{"formula": "PbTiO3", "sg": "R-3c", "xc": "r²SCAN", "remark": "has imaginary modes; without LO-TO splitting", "highest phonon wavenumber at q = 0 (without LO–TO splitting) [1/cm]": 800, "experiment": "PbTiO3 (tetragonal, P4mm): highest zone-centre phonon 794 cm⁻¹ (single crystal, A1(LO3) mode, Raman)"}
{"formula": "Sm₄O₄Se₃", "sg": "Amm2", "xc": "r²SCAN", "remark": "without LO-TO splitting", "highest phonon wavenumber at q = 0 (without LO–TO splitting) [1/cm]": 514}
{"formula": "LiSrGaN2", "sg": "C2/m", "xc": "r²SCAN", "remark": "without LO-TO splitting", "highest phonon wavenumber at q = 0 (without LO–TO splitting) [1/cm]": 730}
{"formula": "C₁₃H₉MnNO₅", "sg": "Imma", "xc": "r2SCAN+rVV10", "remark": "has imaginary modes; without LO-TO splitting", "highest phonon wavenumber at q = 0 (without LO–TO splitting) [1/cm]": 3267}
{"formula": "ordered Cd₀.₅Zn₀.₅S", "sg": "Pmn2₁", "xc": "r²SCAN", "remark": "without LO-TO splitting", "highest phonon wavenumber at q = 0 (without LO–TO splitting) [1/cm]": 322}
{"formula": "V2GeC", "sg": "P63/mmc", "xc": "r²SCAN", "remark": "without LO-TO splitting", "highest phonon wavenumber at q = 0 (without LO–TO splitting) [1/cm]": 665}
{"formula": "GaMo4Te4Se4", "sg": "F-43m", "xc": "r²SCAN", "remark": "has imaginary modes; without LO-TO splitting", "highest phonon wavenumber at q = 0 (without LO–TO splitting) [1/cm]": 328}
{"formula": "TbO₂H₂Cl", "sg": "P2₁/m", "xc": "r2SCAN+rVV10", "remark": "without LO-TO splitting", "highest phonon wavenumber at q = 0 (without LO–TO splitting) [1/cm]": 3734}
{"formula": "Ca2InMoO6", "sg": "P21/c", "xc": "r2SCAN+U", "remark": "without LO-TO splitting", "highest phonon wavenumber at q = 0 (without LO–TO splitting) [1/cm]": 764}
{"formula": "CdZn4Se5", "sg": "I-4m2", "xc": "r²SCAN", "remark": "without LO-TO splitting", "highest phonon wavenumber at q = 0 (without LO–TO splitting) [1/cm]": 236}
{"formula": "FeNiO₃", "sg": "R3", "xc": "r2SCAN+U", "remark": "without LO-TO splitting", "highest phonon wavenumber at q = 0 (without LO–TO splitting) [1/cm]": 615}
{"formula": "PtPdTeO₆", "sg": "P3̄1c", "xc": "r²SCAN", "remark": "without LO-TO splitting", "highest phonon wavenumber at q = 0 (without LO–TO splitting) [1/cm]": 648}
{"formula": "ordered Sn₀.₈Ge₀.₂Se", "sg": "I4", "xc": "r2SCAN+rVV10", "remark": "has imaginary modes; without LO-TO splitting", "highest phonon wavenumber at q = 0 (without LO–TO splitting) [1/cm]": 159}
{"formula": "MgSr₃Ge₂O₈", "sg": "P3̄m1", "xc": "r²SCAN", "remark": "has imaginary modes; without LO-TO splitting", "highest phonon wavenumber at q = 0 (without LO–TO splitting) [1/cm]": 871}
{"formula": "Ruddlesden–Popper FeSr₂O₃F", "xc": "r2SCAN+U", "remark": "without LO-TO splitting", "highest phonon wavenumber at q = 0 (without LO–TO splitting) [1/cm]": 625}
{"formula": "BiN₂F₃", "sg": "P2₁/m", "xc": "r2SCAN+rVV10", "remark": "without LO-TO splitting", "highest phonon wavenumber at q = 0 (without LO–TO splitting) [1/cm]": 2405}